Calculated properties

1. α-PbO2-type magnesium fluoride, (010) surface, 5.6 Å film: SevenNet-l3i5 (machine-learned potential) γ_surf 0.66 J/m2
2. WCoGe (P-62m), (10-10) surface, 10.4 Å film: HSE12s (remark: doubtful: the cells may differ in a second way, such as a distortion that only some of them made, so their differences needn't come from the stated change) total magnetic moment per atom 0.58 μB/atom
3. Nb2WMo4 (Fmm2, #42), (100) surface, 6.3 Å film: r²SCAN work function φ 3.78 eV
4. KAgHfS3 (Cmcm, #63): GGA-PBEsol (remark: doubtful) directional harmonic mean hole mass ⟨1/mh*⟩⁻¹ 0.536 mₑ
5. NaSO4 (P-1, #2), (001) surface, 5.8 Å film: r²SCAN+D3(BJ) conduction band minimum below the vacuum level 3.05 eV
6. Ni2CuAl (I4/mmm, #139), (100) surface, 9.3 Å film: r²SCAN γ_surf 2.24 J/m2
7. Ag4Zn (C2/m): AM05 cell volume per atom 16.3 Å³/atom
8. hexagonal triuranium octaoxide, (10-10) surface, 5.9 Å film: HISS total magnetic moment per atom 0.18 μB/atom